First-principles data

amorphous In-Zn-O with In:Zn = 5:1, In atom (bonded to 5 O; to 6 O without the defect; 2.54 Å from the defect) at an O vacancy (charge 0; the missing O was bonded to 2 In and 1 Zn; nearest metals Zn at 1.7 Å, In at 2.1 Å, In at 2.5 Å, Zn at 2.7 Å and In at 3.0 Å) / r²SCAN (remark: not checked against measurements; a learned potential made the glass; it may ionize in a larger cell; with the core hole its sign may differ) / In 1s XPS binding energy shift (initial-state approximation) referenced to the mean of all In sites in the defect-free film 0.21 eV / initial-state In 1s core-level binding energy shift relative to the same atom in the defect-free structure 0.67 eV
bare Si(100) surface, p(2×2) buckled-dimer reconstruction, reaction Si2Cl6 → SiCl3* + SiCl3* (dissociative adsorption; SiCl3 = trichlorosilyl), 1.18 nm² cell / r²SCAN+rVV10 / ZPE correction to the reaction energy, separated reactants to product 0.04 eV